Compound; System; Functional; Remark; Result
amorphous Ga-Zn-O with Ga:Zn = 1:5; "H atom (neighbours Ga at 1.64 Å (which has 3 O), Zn at 1.72 Å (3 O); nearest O at 2.56 and 2.75 Å) at an O vacancy holding one H (charge +1; as H on metal; the missing O was bonded to 1 Ga and 3 Zn; nearest metals Ga at 1.7 Å, Zn at 2.0 Å, Zn at 2.3 Å, Zn at 2.4 Å and Zn at 3.4 Å)"; HSE06 on r2SCAN geometries; "such values missed their lab check, which had only other elements; a learned potential made the glass"; "electric quadrupole coupling constant C_Q of the ²H nucleus 0.067 MHz; asymmetry parameter η of the electric field gradient tensor 0.45"
F-decorated O vacancy close to the interface of Si4O5N2 on Si(001); within non-crystalline Si4O5N2, 0.6 Å from interface no. 1; HISS; "one site in one model; not checked against measurements"; "passivation reaction energy referenced to molecular F2 (E_F at Si mid-gap, negative = exothermic) -5.34 eV; energy change on passivation by HF, giving off 1/2 H2, with the Fermi level at the centre of the silicon band gap (negative if energy is released) -2.30 eV"